DFT results

H₂MgO₄Sn [C2/m]
functional: HSE06
theoretical energy gap: 4.83 eV

Al24Ge5TcO48 [P2/m]
functional: r2SCAN
modulus of rigidity (G): 107 GPa
Young's modulus of elasticity: 270 GPa

Hf₇O₁₅Sr [P1̄]
functional: r2SCAN
magnetization M: 0.00 μB per atom

CsAgTeS3 [P21/c]
functional: HSE06
theoretical energy gap: 2.79 eV
experiment: CsAgTeS3 (β-KAgTeS3 type): band gap 2.4 eV

BaP₃SnY [Cmcm]
functional: r2SCAN
magnetization M: 0.00 μB per atom

As₂OSr₄ [I4/mmm], (001)-oriented surface
functional: r2SCAN+rVV10
VBM depth below vacuum: 3.24 eV

GaO₁₈Si₇V [P1]
functional: r2SCAN+rVV10
incompressibility: 38 GPa

Ti2W3N5 [Cm]
functional: r2SCAN
incompressibility: 362 GPa

gamma-lithium metaborate
functional: r2SCAN
hole self-trapping energy: 0.90 eV
single-particle level of the hole polaron measured from the VBM: 2.57 eV

AgCu₅Li₁₁NaSn₆ [P3m1]
functional: r2SCAN
calculated density: 5.32 g/cm³
E_hull (compound itself excluded from the hull): 27 meV atom⁻¹
atomisation energy per atom: 2.81 eV/atom
D(EF): 0.27 per eV per atom

LuN₄Pa₃ [R3̄m]
functional: r2SCAN
theoretical energy gap: 0.00 eV

LiTaAl2 [P4/mmm]
functional: r2SCAN
V/N: 15.3 Å³/atom